Simulation summary

## an O dangling bond (backed by one Si) near the interface of SiO2 on Si(001) (model 2), 3.8 Å into the amorphous SiO2 from interface 2, Fermi level at the VBM of Si, against H2 molecules
r²SCAN results
remark: one site in one model; its depth differs with its charge; not checked against measurements
E^f (q = -1), H-passivated site as reference: 2.43 eV